Simulation summary

Q: What does r²SCAN+rVV10 give for Cu2 Se1 Sn1 Te3 Zn1 in Cm (for T = 300 K)?
A: The lattice thermal conductivity is 7.9 W/(m K), the isotopically pure lattice thermal conductivity is 8.0 W/(m K), the lattice thermal conductivity in 100 nm grains is 3.7 W/(m K), the lattice thermal diffusivity is 5.3 mm²/s, the isochoric heat capacity is 1.49 MJ/(m³ K) and the heat capacity weighted anharmonic linewidth percent of frequency is 1.6.